Q: What does r²SCAN give for orthorhombic Rb2Ni2PdS4 in Fmmm?
A: The electron density of states mass is 3.8 m_e, the effective density of conduction states at 300 K is 1.8e+20 per cm³, the distance to the next conduction band is 0.26 eV, the hole mass is 4.2 m_e, the hole density of states mass is 7.0 m_e and the effective density of valence states at 300 K is 4.7e+20 per cm³.

Task: estimate the r²SCAN result for CsSn2(AsO4)3 in R-3c.
Answer: electron density of states mass 0.35 m_e, effective density of conduction states at 300 K 5.1e+18 per cm³, distance to the next conduction band 1.93 eV, hole mass 14 m_e, hole density of states mass 11 m_e and effective density of valence states at 300 K 9.1e+20 per cm³